Computed values

crystal & symmetry & theory & computed lowest direct band-gap energy E$_{dir}$ [eV] \\
\hline
In3AlP3As & Pmm2 & HSE06 & 1.609 \\
ScGaAl$_2$O$_6$ & No. 164 & PBE0 & 5.896 \\